First-principles data

Formula	Symmetry	System	Method	Remark	Result
fcc Ag	-	vacancy-assisted diffusion of substitutional Ru on Ag sites, path: the lowest for long-range travel	DFT-PBEsol	a rival form or path lies close; this method missed its lab check	migration barrier at a hydrostatic volume change of -1.5% 1.494 eV; migration barrier at a hydrostatic volume change of +1.5% 1.414 eV; migration barrier at -2% biaxial strain in the (111) plane in the most favourable orientation 1.522 eV; migration barrier at +2% biaxial strain in the (111) plane in the most favourable orientation 1.380 eV; migration barrier at -1% strain under uniaxial stress along [100] in the most favourable orientation 1.421 eV; migration barrier at +1% strain under uniaxial stress along [100] in the most favourable orientation 1.377 eV
orthorhombic Ni2Si	Pnma, no. 62	-	DFT-r2SCAN	not checked against measurements	share of the Fermi surface area (open sheets) 99 %; share of the Fermi surface area (closed hole pockets) 1 %
cubic Pb	Fm-3m, no. 225	relaxed using the r2SCAN functional	PBEsol + Boltzmann transport with a constant mean free path	not checked against measurements	transverse orbital magnetoresistance Δρ/ρ (averaged over three axes, with field times mean free path at 100 T nm) 0.28 %; transverse orbital magnetoresistance Δρ/ρ (averaged over three axes, with field times mean free path at 1000 T nm) 16 %; longitudinal orbital magnetoresistance Δρ/ρ (averaged over three axes, with field times mean free path at 100 T nm) 0.18 %; longitudinal orbital magnetoresistance Δρ/ρ (averaged over three axes, with field times mean free path at 1000 T nm) 11 %
neutral N atom interacting with a neutral As atom in vacuum	-	energetically lowest electronic state obtained	scalar-relativistic r²SCAN	-	highest occupied orbital energy (0.4 Å apart) -2.90 eV; highest occupied orbital energy (0.45 Å apart) -2.85 eV; highest occupied orbital energy (0.5 Å apart) -2.92 eV; highest occupied orbital energy (0.6 Å apart) -2.43 eV; highest occupied orbital energy (0.7 Å apart) -2.68 eV; highest occupied orbital energy (0.8 Å apart) -2.84 eV
elementary step SiHOCH(CH2N(CH3)2)(CH3)* → dmap* + SiH* on NiSi(111) with Ni/Si termination	-	dmap: 1-dimethylamino-2-propoxide	r²SCAN+rVV10//rev-vdW-DF2	not checked against measurements; the surface itself rearranges	reaction energy (each species adsorbed separately) -1.07 eV
amorphous WO3 with 4.1 OH per nm² (a model of tungsten's native oxide)	-	reaction RuCp2 → C10H9Ru* + H* (by C-H scission; RuCp2 = bis(cyclopentadienyl)ruthenium), 1.46 nm² cell, gas at 10 Pa	transition-state theory on r²SCAN+rVV10	this method missed its lab check on sticking probabilities; one patch of a glass that a learned potential made; the product can fall back, so it assumes a further step that takes 1 s; with estimated vibrations	log10 of the net rate per site in s⁻¹, ignoring competing reactions (150 °C) -15.4; log10 of the net rate per site in s⁻¹, ignoring competing reactions (250 °C) -15.0; log10 of the net rate per site in s⁻¹, ignoring competing reactions (350 °C) -14.6; log10 of the net rate per site in s⁻¹, ignoring competing reactions (450 °C) -14.4
aluminum- and fluorine-doped tetragonal Hf0.5Zr0.5O2 (space group P42/nmc) with Al on 12.5% of the cation sites and F on 6.25% of the anion sites	-	σ = 0, single SQS configuration, Hf14Zr14Al4O60F4	DFT-r2SCAN	the same calculation in r2SCAN+rVV10 missed its lab check; a more distorted form of the stress-free polar phase is lower; the tetragonal cell is distorted, and is tetragonal only on average	energy relative to the polar Pca21 phase -22.0 meV per formula unit
gaseous SiF3(NHtBu)	-	name: (tert-butylamino)trifluorosilane	binary-encounter-Bethe (BEB) theory on Hartree-Fock orbitals with an ωB97M-V threshold	not checked against measurements	total electron-impact ionization cross section at 10 eV 0.0181 Å²; total electron-impact ionization cross section at 12 eV 0.248 Å²; total electron-impact ionization cross section at 15 eV 0.867 Å²; total electron-impact ionization cross section at 20 eV 3.50 Å²; total electron-impact ionization cross section at 30 eV 8.95 Å²; total electron-impact ionization cross section at 50 eV 14.3 Å²